DFT results

At the PBEsol level, RbLi2InBrCl5 (P1, no. 1) shows a static dielectric constant of 7.0. At the PET-OMat-S (machine-learned potential) level, Sr3PbO4 (Amm2) (+4.5% biaxial strain in the (100) plane, other dimensions held) shows a ΔE vs. the undeformed cell of 33.05 meV per atom and a mean in-plane stress σ_∥ (positive = tensile) of 5.528 GPa. According to rev-vdW-DF2, Zr3SSe5 (P31m, no. 157) has an enthalpy of formation of -1.47 eV atom⁻¹. At the r2SCAN+rVV10 level, LiBa2RuO6 (Fm-3m, no. 225) shows a volume per atom of 12.8 Å³/atom. At the r2SCAN level, InPSSe3 (P1, no. 1) shows a volume per atom of 27.9 Å³/atom. At the PBEsol+DMFT level, CaNiAgSi2 (F222, no. 22) shows a max. long-lived d moment (PM state) of 0.088 Bohr magnetons, an instantaneous d-shell moment (maximum over sites) of 0.972 Bohr magnetons and a ratio of the quasiparticle effective mass to the band mass of 1.171. According to HSE06, In3Al2AsSb4 (R3m, no. 160) (on the lattice of In3Ga2AsSb4) has a computed direct band gap of 0.271 eV. According to vdW-DF-cx, Ba2Au3Si (Pmm2) (remark: doubtful: it includes the strain energy of another functional's geometry) has an enthalpy of formation of -0.65 eV atom⁻¹. According to r2SCAN+rVV10, Mn2Rh2BiSb (P-4m2, no. 115) has a volume per atom of 19.4 Å³/atom. At the PBEsol level, NaCuGaBO4 (I-4) shows a volume per atom of 10.0 Å³/atom. At the LDA level, LaHg3Al (I4mm, no. 107) (-1% biaxial strain in the (001) plane) shows a density of states within about 0.2 eV of the Fermi energy of 0.398 states/eV per atom, a ΔE vs. the undeformed cell of 1.264 meV per atom and a mean in-plane stress σ_∥ (positive = tensile) of -0.912 GPa. At the PBEsol level, LiZrRhPb (F-43m) shows a volume per atom of 17.0 Å³/atom.